DFT results

Compound	Space group	System	Method	Remark	Result
hexagonal In2Si3O9	P6_3/mcm	-	DFT (LDA)	doubtful	directional harmonic mean hole mass ⟨1/mh*⟩⁻¹ 1.986 mₑ
monoclinic ordered Na0.5Li0.5C	C2/c	-	DFT-PBE	doubtful	directional harmonic mean hole mass ⟨1/mh*⟩⁻¹ 2.449 mₑ
monoclinic ordered Ga0.25Al0.75N	Pm	-2% uniaxial strain along [100]	DFT-PBE	-	directional harmonic mean hole mass ⟨1/mh*⟩⁻¹ 0.646 mₑ; strain energy 4.531 meV/atom; uniaxial stress (+ tensile, − compressive) -6.431 GPa
orthorhombic GeSi5	Imm2	+1.2% shear strain between [100] and [001]	DFT-PBE	-	directional harmonic mean hole mass ⟨1/mh*⟩⁻¹ 0.208 mₑ; strain energy 0.701 meV/atom; σ_shear 0.894 GPa
rock salt lithium chloride	Fm-3m	+0.8% biaxial strain in the (110) plane	DFT-PBEsol	doubtful	directional harmonic mean hole mass ⟨1/mh*⟩⁻¹ 1.108 mₑ
PbSnI6	-	sheet	GLLB-SC	-	directional harmonic mean hole mass ⟨1/mh*⟩⁻¹ 1.368 mₑ
orthorhombic Al3PAs2	Imm2	-1% uniaxial strain along [010]	DFT-PBEsol	-	directional harmonic mean hole mass ⟨1/mh*⟩⁻¹ 0.272 mₑ; strain energy 0.804 meV/atom; uniaxial stress (+ tensile, − compressive) -1.132 GPa
monoclinic B6P5As	Cm	-	DFT-r2SCAN	-	directional harmonic mean hole mass ⟨1/mh*⟩⁻¹ 0.264 mₑ
orthorhombic ZrWO5	Pmn2_1	+3.6% biaxial strain in the (010) plane, other dimensions held	vdW-DF-cx	-	directional harmonic mean hole mass ⟨1/mh*⟩⁻¹ 2.850 mₑ
orthorhombic Ba3ZrTi2O9	Cmm2	at 10 GPa	GLLB-SC	doubtful	directional harmonic mean hole mass ⟨1/mh*⟩⁻¹ 1.692 mₑ
cubic cesium silver bismuth bromide	-	-1.5% uniaxial strain along [111]	GLLB-SC	-	directional harmonic mean hole mass ⟨1/mh*⟩⁻¹ 0.395 mₑ
tetragonal SrAl2ZrO6	P4/mmm	-	WC	-	directional harmonic mean hole mass ⟨1/mh*⟩⁻¹ 0.786 mₑ
MgMnOS	Cm	-	DFT-PBE	doubtful	directional harmonic mean hole mass ⟨1/mh*⟩⁻¹ 1.051 mₑ
tetragonal SrPbTi2O6	I4mm	-	DFT-PBEsol	-	directional harmonic mean hole mass ⟨1/mh*⟩⁻¹ 0.950 mₑ
Na3AsSe3	P213	+2.4% biaxial strain in the (001) plane	mBJ	doubtful	directional harmonic mean hole mass ⟨1/mh*⟩⁻¹ 3.077 mₑ
orthorhombic ZrSi2O6	C222	-	DFT-PBE	doubtful	directional harmonic mean hole mass ⟨1/mh*⟩⁻¹ 1.998 mₑ
monoclinic lead sesquioxide	P2_1/c	+2.4% uniaxial strain along [100]	DFT-PBE	-	directional harmonic mean hole mass ⟨1/mh*⟩⁻¹ 2.905 mₑ; strain energy 3.030 meV/atom; uniaxial stress (+ tensile, − compressive) 2.412 GPa
CdZn2S3	P3m1	-3.6% uniaxial strain along [1-100], other dimensions held	RPBE	-	directional harmonic mean hole mass ⟨1/mh*⟩⁻¹ 0.560 mₑ
orthorhombic Ga3AlP2Sb2	Pmm2	-	DFT-PBEsol	doubtful: the gap is so narrow that the bands may be inverted	directional harmonic mean hole mass ⟨1/mh*⟩⁻¹ 0.094 mₑ
hexagonal La2O3	P-3m1	-1.5% biaxial strain in the (0001) plane	DFT-PBEsol	doubtful	directional harmonic mean hole mass ⟨1/mh*⟩⁻¹ 1.319 mₑ
rhombohedral ordered In1.5Ga0.5O3	R3	+2.4% biaxial strain in the (11-20) plane	DFT-PBEsol	doubtful	directional harmonic mean hole mass ⟨1/mh*⟩⁻¹ 2.364 mₑ
Yb2Ti2O7	Fd-3m	-	MS2	doubtful	directional harmonic mean hole mass ⟨1/mh*⟩⁻¹ 1.103 mₑ
cubic KBaF3	Pm-3m	-	DFT-r2SCAN	doubtful	directional harmonic mean hole mass ⟨1/mh*⟩⁻¹ 1.829 mₑ
orthorhombic zirconium germanate	Cmmm	-	DFT (LDA)	-	directional harmonic mean hole mass ⟨1/mh*⟩⁻¹ 1.728 mₑ
orthorhombic Li5PS4Cl2	Amm2	-0.5% biaxial strain in the (001) plane	DFT-r2SCAN	-	directional harmonic mean hole mass ⟨1/mh*⟩⁻¹ 1.418 mₑ; strain energy 0.283 meV/atom; ⟨σ∥⟩ (tension positive) -0.386 GPa
rhombohedral Cu3TeS3Cl	R3m	-0.8% biaxial strain in the (10-10) plane	DFT-PBE	doubtful	directional harmonic mean hole mass ⟨1/mh*⟩⁻¹ 0.938 mₑ
orthorhombic Sb2ScAlO6	Pmm2	-	rev-vdW-DF2	doubtful	directional harmonic mean hole mass ⟨1/mh*⟩⁻¹ 0.507 mₑ
monoclinic SnSi5C6	Cm	+2.4% biaxial strain in the (001) plane, other dimensions held	GFN1-xTB (tight binding)	-	directional harmonic mean hole mass ⟨1/mh*⟩⁻¹ 0.887 mₑ; strain energy 18.32 meV/atom; ⟨σ∥⟩ (tension positive) 10.07 GPa
rhombohedral Zr3Si3N8	R-3m	on the lattice of Ge3Si3N8	DFT-PBE	-	directional harmonic mean hole mass ⟨1/mh*⟩⁻¹ 0.543 mₑ
SnGeSi4N8	Pm	+3% biaxial strain in the (001) plane, other dimensions held	GFN1-xTB (tight binding)	doubtful	directional harmonic mean hole mass ⟨1/mh*⟩⁻¹ 2.378 mₑ
Mg3ZnO4	Cmmm	-	WC	doubtful	directional harmonic mean hole mass ⟨1/mh*⟩⁻¹ 1.507 mₑ
elpasolite (dipotassium sodium hexafluoroaluminate)	-	+1% biaxial strain in the (111) plane	DFT-PBEsol	doubtful	directional harmonic mean hole mass ⟨1/mh*⟩⁻¹ 3.717 mₑ